Calculated properties

DFT-PBE run on (010)-oriented Ti₅VC₆ surface (C2/m), 9.0 Å thick film finished: DOS near E_F (about ±0.2 eV) = 0.427 states/eV per atom
SCAN run on galena (PbS) (Fm-3m), (110) surface, 10.6 Å film finished: valence band maximum below the vacuum level = 4.55 eV [experiment: PbS (Fm-3m): ionisation energy = 5 eV (photoemission threshold)]